compound  symmetry  system  method  remark  result
RbLiBeTe2  Cmme  -  HSE06  -  computed E_gap 3.1 eV
Zr4PbC3  R-3m, no. 166  -  r2SCAN  -  modulus of rigidity 91 GPa; Young's modulus E 229 GPa
CuPN2  I-42d, no. 122  -  PBEsol, with the gap widened to HSE06's  -  high-frequency dielectric constant with the band gap corrected to the HSE06 value 5.6; static dielectric constant ε_0 with a scissor correction to the HSE06 gap 10.3
Sr2CuGa3  P6/mmm, no. 191  -  r2SCAN  -  formation energy -0.4 eV/atom
Pm2S3  R-3c  -  Boltzmann equation in the hybrid HSE06  -  proportion of lattice thermal conductivity due to interband phonon tunnelling at 300 K (Boltzmann transport, HSE06) 3.91 %; κ_L anisotropy (max/min) at 300 K from the HSE06 phonon BTE 1.09; κ_L along the lowest-κ_L direction (HSE06, 300 K) 3.97 W/(m·K); HSE06 mean relative line width of the phonon modes at 300 K from the Peierls-Boltzmann equation 2.21 %; average lattice thermal conductivity at 300 K from the Boltzmann transport equation (HSE06) 4.09 W/(m·K)
Ba3Ta4O12  Im-3m, no. 229  temperature: 300  Boltzmann equation in PET-MAD, on a structure that the potential relaxed and DFT didn't  without scattering by electrons; metallic, and in good metals electrons carry most of the heat; the lattice part leaves out scattering by electrons, so may be too high  lattice contribution to the thermal conductivity along b at 300 K (Boltzmann transport, ML interatomic potential) 12.82 W/(m·K); MLIP-based BTE lattice thermal conductivity along c at 300 K 12.82 W/(m·K)
Zr4CN3  C2/m, no. 12  -  r2SCAN  -  magnetic moment 0.0 μB per atom
Sr3Mg7Ga4  Immm  (031) surface  r2SCAN  -  work function Φ 3.0 eV